At the r²SCAN level, YLuTa2O8 (C2) ([010] axis strained uniaxially by +1%) shows an a-axis length of 6.953 Å, a cell length b of 11.02 Å, a unit cell dimension c of 5.041 Å, a crystallographic density Dx of 8.565 g cm⁻³, an avg. NN distance rNN of 1.961 Å and a shortest Ta nearest-neighbour distance of 1.866 Å.

At the PET-OMat-S (machine-learned potential) level, TaNb (Cmmm) (with the lattice vectors of TaMo) shows a lowest zone-center optical phonon frequency (negative if imaginary) of 127.3 cm⁻¹.

At the MACE-MPA-0 (machine-learned potential) level, PbSi5 (P3m1) shows a mean atomic volume of 23.5 A^3/atom.

At the GGA-PBE level, Mg4SnSiO8 (F-43m) (biaxially strained by +1.5% in the (001) plane) shows a low-frequency dielectric constant of 10.6.

At the GGA-PBEsol level, CaLaNi2O6 (Fm-3m) shows a crystallographic density Dx of 6.216 g cm⁻³, an avg. NN distance rNN of 2.026 Å, an a-axis length of 7.485 Å and a mean distance d_avg of the 6 nearest atoms from the Ni site of 1.871 Å.

According to PBE+D3(BJ), SnGeSSe3 (Pm) (biaxially strained by +2.4% in the (001) plane, cell otherwise fixed) has a total energy per atom referenced to zero strain of 11.01 meV atom⁻¹ and an average in-plane normal stress (+ tensile, − compressive) of 3.164 GPa.

In experiments on WO3 (P21/c), the band gap is 2.8 eV (approximate). At the GGA-PBEsol level, WO3 (P4/nmm) shows a theoretical energy gap of 0.53 eV.

At the DFT-LDA level, GeSi2N4 (P2_1/m) shows a theoretical energy gap of 3.79 eV.

According to r²SCAN, Ca2Ti2MnO8 (C2/m) has a net magnetization of 0.23 μB/atom.

According to SevenNet-l3i5 (machine-learned potential), BaPbSn2S6 (P4/mmm) has a ΔHf of -0.56 eV atom⁻¹.

At the GGA-PBEsol level, Nb2CN (Imma) shows a mean atomic volume of 10.8 A^3/atom.

Experiment gives unstrained HfSiO4 (phase not stated) an electronic permittivity of 3.8. According to DFT-LDA, HfSiO4 (I-4m2) (biaxially strained by +0.75% in the (001) plane) has a lowest zone-center optical phonon frequency (negative if imaginary) of 160.8 cm⁻¹, an average electronic part of the relative permittivity of 3.884, an isotropically averaged refractive index n(λ → ∞) of 1.971 and an optical birefringence (extraordinary minus ordinary) of 0.035.

At the HSE06@PBE level, Al2Ga2P2AsSb (Cm) (biaxially strained by -1.5% in the (100) plane) shows a theoretical direct gap Eg,dir of 1.337 eV.

At the DFT-LDA level, ZnCdNF (P3m1) (at 5 gigapascals) shows a theoretical energy gap of 0.00 eV.

According to GGA-PBEsol, La3Si2N3O4 (I-4m2) has a CBM effective mass of 0.50 m₀.

According to GGA-PBE, RhF3 (R-3c) (remark: doubtful) has a CBM effective mass of 7.67 m₀.